Simulation summary

- (170)-oriented orthorhombic CaPdSn2 surface (space group Cmcm): r2SCAN surface energy 0.67 J/m2
- (01-15)-oriented rhombohedral TaV2C2 surface (space group R-3m): r2SCAN surface energy 2.05 J/m2
- (101)-oriented tetragonal CuAuInAlSe4 surface (space group I-4): r2SCAN+rVV10 surface energy 0.38 J/m2
- (0001)-oriented skutterudite Sn3Ir2Se3 surface (space group R-3): r2SCAN+rVV10 surface energy 1.19 J/m2
- Pt2Mo-type VNi2 (space group Immm), (110) surface, no spin: r2SCAN+rVV10 surface energy 2.85 J/m2
- (101)-oriented tetragonal Ge2BP surface (space group I-42d): r2SCAN surface energy 1.51 J/m2
- (131)-oriented monoclinic HfZr2C2 surface (space group C2/c): r2SCAN surface energy 1.90 J/m2
- (112)-oriented monoclinic ScTi2O5 surface (space group C2/c): r2SCAN surface energy 1.32 J/m2
- (110)-oriented monoclinic HfSnO4 surface (space group P2/c): r2SCAN surface energy 1.49 J/m2
- Heusler Ni2ZrGa (space group Fm-3m), (111) surface, no spin: r2SCAN surface energy 1.96 J/m2
- PrB12 (space group Fm-3m), (211) surface: r2SCAN surface energy 2.75 J/m2
- (10-17)-oriented rhombohedral NaCd4As3 surface (space group R-3m): r2SCAN (remark: perhaps lowered by a distortion) surface energy 0.43 J/m2